First-principles data

Formula; Space group; System; Theory; Remark; Result
ordered Hf0.5Zr0.5O2; Pc; (Y_Zr + Al_Zr) complex, polar orthorhombic phase, Hf and Zr in alternate (001) planes, charge -1, spin 1/2, about C1 symmetry, nucleus: Zr with 7 O at 2.06 to 2.25 Å, 3.6 Å from the atom with the most spin; hybrid DFT (HSE06); this charge is never the stable one; "⁹¹Zr nuclear quadrupole coupling constant (NQCC) -16.7 MHz; EFG asymmetry parameter η 0.49; N↑ − N↓ in the atom's Voronoi cell -0.001 electrons; s-projected spin magnetization within the atom's PAW sphere -0.001 electrons; atomic d spin population ρ_d (PAW sphere) -0.001 electrons"
m-ZrO2; -; point defect Ir_Zr, charge +2, spin 3/2, about C1 symmetry, nucleus: Zr with 7 O at 2.03 to 2.42 Å, 3.4 Å from the atom with the most spin; PBEsol on HSE06 geometries; not checked against measurements; ⁹¹Zr nuclear quadrupole coupling constant (NQCC) -33.2 MHz